reaction Ti(CH3)(Cp)* → Ti(Cp)* + CH3* on Si-terminated C49-TiSi2(021) (axes a < c < b) / harmonic transition-state theory on r2SCAN+rVV10//rev-vdW-DF2 (remark: the same calculation in rev-vdW-DF2 missed its lab check on barriers) / log10 of the forward rate constant in s⁻¹ (200 °C) 9.4 / log10 of the forward rate constant in s⁻¹ (300 °C) 10.0 / log10 of the forward rate constant in s⁻¹ (400 °C) 10.4 / log10 of the backward rate constant in s⁻¹ (300 °C, per site at unit coverages) -1.8
the reaction CH2OH* → CH2* + OH* on Mo(321) / harmonic transition-state theory on RPBE//rev-vdW-DF2 / log10 of the forward rate constant in s⁻¹ (200 °C) 10.8 / log10 of the forward rate constant in s⁻¹ (300 °C) 11.2 / log10 of the forward rate constant in s⁻¹ (400 °C) 11.5 / log10 of the backward rate constant in s⁻¹ (300 °C, per site at unit coverages) -4.5
the reaction Ta(NH3)F3* → Ta(NH2)(HF)F2* on N-terminated ε-TaN(10-11) / harmonic transition-state theory on optB88-vdW//rev-vdW-DF2 (remark: the same calculation in rev-vdW-DF2 missed its lab check on barriers; the saddle has no imaginary mode on a rigid slab; a lower path, on which other bonds change too, may exist) / log10 of the forward rate constant in s⁻¹ (200 °C) -7.3 / log10 of the forward rate constant in s⁻¹ (300 °C) -3.7 / log10 of the forward rate constant in s⁻¹ (400 °C) -1.2 / log10 of the backward rate constant in s⁻¹ (300 °C) 6.1
the reaction CH3C(C)C(CH2)(CH3)O* + O* → CH3C(C)C(CH)(CH3)O* + OH* on Ru(0001) / harmonic transition-state theory on r2SCAN+rVV10//rev-vdW-DF2 (remark: the same calculation in rev-vdW-DF2 missed its lab check on barriers) / log10 of the forward rate constant in s⁻¹ (200 °C, per site at unit coverages) -4.2 / log10 of the forward rate constant in s⁻¹ (300 °C, per site at unit coverages) -1.2 / log10 of the forward rate constant in s⁻¹ (400 °C, per site at unit coverages) 1.0 / log10 of the backward rate constant in s⁻¹ (300 °C, per site at unit coverages) 4.2